* cubic BaFeO$_{3}$, Ge on the Fe site, 1 in every 7 substituted: r2SCAN (remark: doubtful: the result may have an error that comes from the set-up or the analysis) largest spin moment on one atom 3.238 μB
* Ca3Ga4Al2 (C2/m), (010) surface, 8.8 Å film: PBEsol theoretical band gap 0.00 eV
* TaV2N (C2/m), (001) surface, 8.4 Å film: PBEsol surface energy 3.81 J/m²
* GaGe2Bi (I-42d), (110) surface, 10.6 Å film: WC density of states within about 0.2 eV of the Fermi level 0.213 states/eV per atom
* Y$_{4}$FeGa$_{12}$ (Im$\bar{3}$m, No. 229), neutral missing Ga atom (5-fold site), 34-atom supercell: r2SCAN+rVV10 density of states within about 0.4 eV of the Fermi level 0.332 states/eV per atom, spin polarisation near the Fermi level -12.97 %, largest spin moment on one atom 2.665 μB
* ordered Rb$_{0.5}$K$_{3.5}$HClBr$_{2}$ (Cm, No. 8): HSE06 energy of formation -1.51 eV per atom
* AlHfNbO$_{6}$(100) slab (P4$_{2}$nm, No. 102), 7.0-Å-thick slab: HISS+SOC (remark: doubtful: it includes the strain energy of another functional's geometry) surface energy 1.35 J/m²
* Ti$_{3}$Te$_{2}$ (I4/mmm, No. 139), neutral missing Ti atom (10-fold site), 45-atom supercell: rVV10 density of states within about 0.4 eV of the Fermi level 0.896 states/eV per atom
* ordered In$_{0.4}$Al$_{0.6}$P$_{0.8}$Sb$_{0.2}$ (Cm, No. 8): HISS theoretical band gap 2.02 eV
* GeSi3C3Sn (P3m1): LDA (remark: doubtful: it includes the strain energy of another functional's geometry) energy of formation 0.38 eV per atom
* Sc$_{2}$Ge$_{2}$Se$_{5}$ (Cm, No. 8), neutral missing Sc atom (site 1 of 2), 36-atom supercell: HSE06 theoretical widest gap near the Fermi level 1.122 eV, theoretical gap between filled and empty levels 0.000 eV
* Mg$_{4}$Ag$_{3}$Ge(11$\bar{2}$0) slab (R$\bar{3}$m, No. 166), 9.3-Å-thick slab: r2SCAN surface energy 0.79 J/m²
* ordered In$_{0.5}$Al$_{0.5}$Sb(100) slab (P$\bar{4}$m2, No. 115), 11.2-Å-thick slab: PBEsol surface energy 0.53 J/m²
* Cs$_{2}$Po$_{5}$(001) slab (C2/m, No. 12), 10.6-Å-thick slab: HSEsol theoretical band gap 0.69 eV
* Ca$_{3}$TaN$_{3}$(001) slab (Cmcm, No. 63), 5.1-Å-thick slab: HSE06 theoretical smallest direct gap 1.630 eV
* Mg$_{2}$Ir$_{3}$Sb (P$\bar{3}$m1, No. 164): PBEsol (remark: doubtful: the average over energy may be far from the value at the Fermi level itself, and can even change the other way) density of states within about 0.2 eV of the Fermi level 0.483 states/eV per atom
* Sc$_{2}$Ti$_{2}$BiSb (I4mm, No. 107), neutral antisite Sc on the Bi sublattice, 30-atom supercell, elemental reference states: MACE-MPA-0 (machine-learned potential) defect formation energy 2.70 eV
* InFeB$_{2}$O$_{6}$ (R$\bar{3}$, No. 148), Mg on the In site, 1 in every 7 substituted: PBEsol (remark: not the ground state) theoretical widest gap near the Fermi level 0.647 eV, theoretical gap between filled and empty levels 0.000 eV
* BaSr4Ca8 (C2/m), (100) surface, 12.6 Å film: PBEsol density of states within about 0.2 eV of the Fermi level 1.367 states/eV per atom
* Hf$_{6}$CN$_{5}$ (R$\bar{3}$, No. 148), neutral missing C atom, 48-atom supercell, elemental reference states: HSE06 (remark: doubtful: it includes the strain energy of another functional's geometry) defect formation energy 1.92 eV
* ordered Mg$_{0.25}$Cd$_{0.75}$Se$_{0.75}$Te$_{0.25}$ (P3m1, No. 156): OFR2 (remark: doubtful: it includes the strain energy of another functional's geometry) energy of formation -0.75 eV per atom
* PdNi$_{4}$Cu$_{4}$(110) slab (I4/mmm, No. 139), 10.7-Å-thick slab: r2SCAN+rVV10 density of states within about 0.2 eV of the Fermi level 0.809 states/eV per atom, spin polarisation near the Fermi level -53.99 %, largest spin moment on one atom 0.886 μB
* Mg3Pt2Sn2 (P63/mmc), Cu substituting for Mg (11-fold site), 1 in 18: r2SCAN substitution energy 0.53 eV
* UPdIn(10$\bar{1}$0) slab (P$\bar{6}$2m, No. 189), 12.4-Å-thick slab: LDA density of states within about 0.2 eV of the Fermi level 2.461 states/eV per atom, spin polarisation near the Fermi level 73.54 %, largest spin moment on one atom 2.230 μB